DFT results

r²SCAN gives hafnium(IV) oxide (space group P4₂/nmc, no. 137) (remark: doubtful) a hole mass (harmonic mean over directions) of 1.267 m_e.
vdW-DF-cx predicts that Li₂CdSiTe₄ (space group I4̄2m, no. 121) (remark: doubtful) has a hole mass (harmonic mean over directions) of 0.959 m_e.
PBEsol predicts that Sn₃Sr₄O₁₀ (space group I4/mmm, no. 139) (+0.8% biaxial strain in the (100) plane) has a hole mass (harmonic mean over directions) of 1.224 m_e, an energy relative to the unstrained cell of 1.497 meV/atom and a mean in-plane stress, positive in tension of 2.369 GPa.
r2SCAN+D4 gives Lu2CCl2 (space group R-3m) (at 3 GPa) a hole mass (harmonic mean over directions) of 0.931 m_e.
LDA gives C₂H₄O₂SSe (space group Pc, no. 7) (at 1.5 GPa) a hole mass (harmonic mean over directions) of 1.343 m_e.
r²SCAN gives Zn₃Pb₂STe₄ (space group R3m, no. 160) a hole mass (harmonic mean over directions) of 0.335 m_e.
HSE06+D3(BJ) predicts that CuOI (space group Pna2₁, no. 33) (remark: doubtful: the gap is so narrow that the bands may be inverted) has a hole mass (harmonic mean over directions) of 0.763 m_e.
PBEsol predicts that Mg3Hg2Se5 (space group I-4m2) has a hole mass (harmonic mean over directions) of 0.268 m_e, a shear modulus (Hill average) of 14.62 GPa, a Young's modulus (Hill average) of 39.90 GPa, an elastic constant C11 of 74.45 GPa and an elastic constant C12 of 31.25 GPa.